DFT results

According to vdW-DF-cx, Al4Se5S (Cm) (remark: doubtful: it includes the strain energy of another functional's geometry) has a mixing energy relative to Al2S3 and Al2Se3 in the Imm2 structure of 3.299 meV/atom.